{"formula": "V2SnO6", "sg": "P-31m", "case": "(11-20) surface, 7.3 Å film", "xc": "PBEsol", "electron affinity [eV]": 5.43}
{"formula": "SrBa2S3 (10-10)", "sg": "P-3m1", "case": "thickness t = 7.6 Å", "xc": "HSEsol", "electron affinity [eV]": 2.38}
{"formula": "ZnMg2SSe2 (100)", "sg": "Cmc2_1", "case": "thickness t = 18.5 Å", "xc": "LDA", "electron affinity [eV]": 3.83}
{"formula": "B2NP (11-20)", "sg": "R3m", "case": "thickness t = 5.8 Å", "xc": "r²SCAN", "electron affinity [eV]": 4.21}